NaCl-type scandium(II) oxide; r2SCAN; colour CIELAB (L*) 96; colour CIELAB (a*) 0.00; colour CIELAB (b*) 4; colour CIELAB (C*) 4